self-trapped holes (a peroxide at charge +2) in amorphous In-Ga-Zn oxide (In:Ga:Zn = 2:3:1), on atoms within a few Å of an O site at the top of the valence band, originally bonded to Zn at 1.92 Å, Zn at 1.94 Å, In at 2.02 Å
functional: DD-PBE0
remark: a learned potential made the glass; not checked against measurements, and a related check on crystals missed; a single hole may be bound too weakly; one site in one model
(+1/+2) CTL below the CBM: 2.18 eV
(0/+1) CTL below the CBM: 2.55 eV
(+1/+2) CTL above the VBM: 1.66 eV
(0/+1) CTL above the VBM: 1.30 eV

F on O's site in amorphous In-Ga oxide (In:Ga = 1:5), at an O site originally bonded to Ga at 1.91 Å, Ga at 2.06 Å, Ga at 2.07 Å, In at 2.33 Å
functional: HISS
remark: a learned potential made the glass; not checked against measurements; one site in one model
(-1/+1) CTL below the CBM: -0.43 eV

an interstitial O2 molecule in amorphous In-Ga-Zn oxide (In:Ga:Zn = 1:1:2), at a site beside a void where it rests at charge 0 as a triplet O2 molecule, with O bonded to no metal, and O bonded to Zn at 2.36 Å, Zn at 2.44 Å
functional: DD-PBE0
remark: a learned potential made the glass; not checked against measurements, and a related check on crystals missed; one site in one model
(-2/0) CTL below the CBM: 1.13 eV
(-1/0) CTL below the CBM: 1.08 eV
(-2/-1) CTL below the CBM: 1.18 eV

N_O defect in a-In-Ga-Zn-O with a cation ratio of In:Ga:Zn = 10:1:1, O site with Zn–O = 1.97 Å, In–O = 2.13, 2.21 Å and Ga–O = 2.15 Å before defect formation
functional: DFT (r2SCAN)
remark: a learned potential made the glass; not checked against measurements, and a related check on crystals missed; a single hole may be bound too weakly; one site in one model
(0/+1) CTL below the CBM: 0.32 eV
(-1/0) CTL below the CBM: -0.15 eV
(0/+1) CTL above the VBM: 0.77 eV
(-1/0) CTL above the VBM: 1.25 eV